1. *CH3CHC(C)O → *CH2CHC(C)O + *H over Ru(10-15): r2SCAN+rVV10//rev-vdW-DF2 (remark: the same calculation in rev-vdW-DF2 missed its lab check) activation barrier relative to the adsorbed reactant 0.40 eV
2. MoCl5* → MoCl4* + Cl* on Mo(110) precovered with 5.3 Cl/nm², 1.12 nm² surface supercell: r2SCAN+rVV10//rev-vdW-DF2 (remark: the same calculation in rev-vdW-DF2 missed its lab check on clean surfaces' barriers; the layer rearranges into a higher form than its reference, and a lower one may exist; it may split as it lands; the barrier may be too low, as DFT didn't follow the whole path) activation barrier relative to the adsorbed reactant 0.41 eV, Ea of the reverse step, with the products adsorbed apart as the reference 1.56 eV